rhombohedral perovskite lanthanum aluminum oxide was studied in r²SCAN+D3(BJ)-ATM, where its total (electronic + ionic) dielectric constant equals 26.2. As measured, LaAlO3 (R-3c) has a static permittivity of 24 (single crystal, 300 K, at 10 GHz).

monoclinic Ca1 K2 O4 Pb1 in P2/m, #10 was studied in DFT-PBEsol (remark: doubtful), where its total (electronic + ionic) dielectric constant equals 13.1.

Within DFT-PBEsol, tetragonal Cd1 Cu2 S4 Si1 in I-42m, #121 (remark: doubtful) is found to have a total (electronic + ionic) dielectric constant of 10.5.

tetragonal Mg1 S2 Zn1 in P-4m2, #115 (-1% biaxial strain in the (001) plane) was studied in DFT-PBEsol, where its total (electronic + ionic) dielectric constant equals 7.8.

trigonal Ca1 Se3 Sr2 in P-3m1, #164 was studied in DFT-PBEsol, where its total (electronic + ionic) dielectric constant equals 11.7.

Within r²SCAN+D3(BJ), InAl3P3As in P3m1 (on the lattice of GaAl3P3As) is found to have a total (electronic + ionic) dielectric constant of 9.9.

Within DFT-PBEsol, Zn3Al2S5Se in R3 (-0.5% biaxial strain in the (0001) plane) is found to have a total (electronic + ionic) dielectric constant of 8.7.

Within DFT-r2SCAN, Ruddlesden–Popper Sr3Ti2O7 in I4/mmm, #139 is found to have a total (electronic + ionic) dielectric constant of 129.4. In the lab, Sr3Ti2O7 (I4/mmm) shows a static permittivity of 57.9 (ceramic, at 2.5 GHz).

cubic As1 Rh1 Se1 in P2_13, #198 (at 5 GPa) was studied in DFT-r2SCAN, where its total (electronic + ionic) dielectric constant equals 21.8.

tetragonal Mg1 O4 Te1 in I-4, #82 was studied in DFT-PBEsol, where its total (electronic + ionic) dielectric constant equals 3.9.

MgZnHgO3 in P2/m (+1% uniaxial strain along [001]) was studied in DFT-PBEsol (remark: doubtful), where its total (electronic + ionic) dielectric constant equals 15.4.

Within DFT-PBEsol, CaMg3Ta2N6 in P1 is found to have a total (electronic + ionic) dielectric constant of 10.2.

triclinic Cd1 Li1 Na1 S3 Se1 Sn1 in P1, #1 was studied in DFT-PBEsol, where its total (electronic + ionic) dielectric constant equals 8.2.

SrMgC2O6 in R-3 (-1% biaxial strain in the (0001) plane) was studied in DFT-PBEsol, where its total (electronic + ionic) dielectric constant equals 9.1.

Within DFT-PBEsol, CaCdZn2S4 in Amm2 (+1.5% uniaxial strain along [100]) is found to have a total (electronic + ionic) dielectric constant of 9.1.

Within DFT (LDA), CsCl-type KH in Pm-3m (-2.4% biaxial strain in the (001) plane) is found to have a total (electronic + ionic) dielectric constant of 8.6.